Within HSEsol, the Li_Mg-Al_Mg associate in MgO (global-minimum configuration found for each charge state) (remark: the supercell may bias an open shell's anisotropy; not checked against measurements) is found to have a lowest eigenvalue of the elastic dipole tensor in charge state +1, with the Fermi level at the VBM (positive for lattice expansion) of -4.7 eV, a middle of the three eigenvalues of the elastic dipole P, charge state q = +1, Fermi level pinned at the VBM, P > 0 for expansion of -4.5 eV and an elastic dipole tensor, max. principal value (q = +1, EF at VBM, > 0 for expansion) of -2.3 eV.

Within DD-r²SCAN, the Sc_Si-Be_Si associate in 4H-SiC (global-minimum configuration found for each charge state) (remark: not checked against measurements) is found to have an algebraically smallest eigenvalue of Pij, the elastic dipole tensor, in the 0 charge state (positive if the crystal expands) of -2.7 eV, a P2 (q = 0), elastic dipole tensor eigenvalue with P1 ≤ P2 ≤ P3 (positive for expansion) of 11.9 eV and a largest eigenvalue of the defect force-dipole tensor at charge 0 (positive when the defect expands the lattice) of 21.4 eV.

Ta_Ge in argutite (GeO2) (global-minimum configuration found for each charge state) was studied in DD-r²SCAN (remark: the supercell may bias an open shell's anisotropy; not checked against measurements), where its algebraically smallest eigenvalue of Pij, the elastic dipole tensor, in the 0 charge state (positive if the crystal expands) equals 8.1 eV, its P2 (q = 0), elastic dipole tensor eigenvalue with P1 ≤ P2 ≤ P3 (positive for expansion) equals 16.3 eV and its largest eigenvalue of the defect force-dipole tensor at charge 0 (positive when the defect expands the lattice) equals 23.8 eV.

The Hf_Al-Ga_Al associate in α-Al2O3 (R-3c, rhombohedral) (global-minimum configuration found for each charge state) was studied in DFT (r2SCAN) (remark: not checked against measurements), where its lowest eigenvalue of the elastic dipole tensor in charge state -1, with the Fermi level at the VBM (positive for lattice expansion) equals 22.7 eV, its middle of the three eigenvalues of the elastic dipole P, charge state q = -1, Fermi level pinned at the VBM, P > 0 for expansion equals 40.8 eV and its elastic dipole tensor, max. principal value (q = -1, EF at VBM, > 0 for expansion) equals 40.8 eV.